Computed values

Task: estimate the hybrid DFT (HSE06) result for a substitutional N impurity at the O site complexed with a substitutional Hf impurity at the Zr site in monoclinic ZrO2 (P2_1/c) (charge 0, spin 1/2, on the O site with 3 Zr at a mean 2.09 Å, about C1 symmetry, nucleus: O with 3 Zr at 2.17 to 2.27 Å and 1 Hf at 2.24 Å, 2.96 Å from the atom with the most spin) (remark: this charge is never the stable one).
Answer: local p-channel spin population (PAW-sphere projection) 0.010 electrons

Task: estimate the hybrid DFT (HSE06) result for a substitutional Co impurity at the Y site in cubic Y2O3 (Ia-3) (charge +2, spin 3, on the Y site with 6 O at a mean 2.28 Å, about C1 symmetry, nucleus: O with 1 Co at 1.83 Å and 3 Y at 2.40 to 2.46 Å, 1.83 Å from the atom with the most spin) (remark: a lower, rearranged state exists).
Answer: local p-channel spin population (PAW-sphere projection) 0.315 electrons

Task: estimate the hybrid DFT (HSE06) result for a substitutional Hg impurity at the Al site in AlN (charge 0, spin 1/2, about C3v symmetry, nucleus: N with 3 Al at 1.83 to 1.87 Å and 1 Hg at 2.16 Å, 3.54 Å from the atom with the most spin, mean of 3 alike).
Answer: local p-channel spin population (PAW-sphere projection) 0.042 electrons

Q: What does hybrid DFT (HSE06) give for Al on Ga's site next to Be on Ga's site in wurtzite GaN (P63mc) (charge 0, spin 1/2, about Cs symmetry, nucleus: Be with 3 N at 1.71 Å, part of the defect, 2.68 Å from the atom with the most spin)?
A: The local p-channel spin population (PAW-sphere projection) is -0.002 electrons.

Task: estimate the hybrid DFT (HSE06) result for Hf on Si's site next to Hf on Si's site in alpha-quartz SiO2 (P3221) (charge -1, spin 1/2, about C1 symmetry, nucleus: O with 1 Si at 1.59 Å and 1 Hf at 1.96 Å, 4.62 Å from the atom with the most spin).
Answer: local p-channel spin population (PAW-sphere projection) 0.014 electrons

Task: estimate the hybrid DFT (HSE06) result for a substitutional C impurity at the B site complexed with a substitutional Be impurity at the B site in h-BN (at the measured lattice, charge -1, spin 1/2, about Cs symmetry, nucleus: N with 1 C at 1.40 Å and 2 B at 1.44 to 1.46 Å, 1.4 Å from the atom with the most spin).
Answer: local p-channel spin population (PAW-sphere projection) -0.011 electrons

Q: What does hybrid DFT (HSE06) give for F on O's site next to N on O's site in θ-Al2O3 (C2/m) (charge +1, spin 1/2, on the O site with 3 Al at a mean 1.83 Å and the O site with 3 Al at a mean 1.79 Å, about C1 symmetry, nucleus: N with 3 Al at 1.83 to 1.88 Å, part of the defect and with the most spin)?
A: The local p-channel spin population (PAW-sphere projection) is 0.547 electrons.

Task: estimate the hybrid DFT (HSE06) result for a substitutional Hf impurity at the Ge site complexed with a substitutional F impurity at the O site in quartz-type GeO2 (charge 0, spin 1/2, about C1 symmetry, nucleus: O with 2 Ge at 1.74 to 1.75 Å, 1.75 Å from the atom with the most spin) (remark: this charge is never the stable one).
Answer: local p-channel spin population (PAW-sphere projection) 0.067 electrons